Calculated properties

Task: estimate the r2SCAN meta-GGA result for a Ga atom (bonded to 5 O; 3.83 Å from the defect) at an O vacancy (charge +2; the missing O was bonded to 1 In, 1 Ga and 1 Zn; nearest metals In at 2.1 Å, Ga at 2.3 Å, Zn at 2.4 Å, In at 3.0 Å and In at 3.4 Å) in amorphous InGaZnO<sub>4</sub> (remark: not checked against measurements; a learned potential made the glass; without the cell's charged background, about 0.2 eV higher per unit of positive charge; with the core hole its sign may differ).
Answer: initial-state contribution to the Ga 1s binding energy shift from the average over Ga atoms in the defect-free film 0.20 eV and initial-state Ga 1s core-level binding energy shift relative to the same atom in the defect-free structure 0.09 eV